First-principles data

A Ga atom (bonded to 4 O; 3.74 Å from the defect) at an O vacancy holding two H (charge 0; as two H on metals; the missing O was bonded to 1 In, 1 Ga and 1 Zn; nearest metals Zn at 1.8 Å, Ga at 2.1 Å, In at 2.6 Å, Ga at 3.1 Å and Ga at 3.2 Å) in a-InGaZnO (In:Ga:Zn = 1:2:1) was studied in DFT-r2SCAN (remark: not checked against measurements; a learned potential made the glass; with the core hole its sign may differ), where its Ga 1s binding energy shift in the initial-state approximation, relative to the Ga mean in the pristine film equals 0.07 eV and its ΔEB(Ga 1s, initial state) with respect to the same site in the defect-free cell equals -0.03 eV.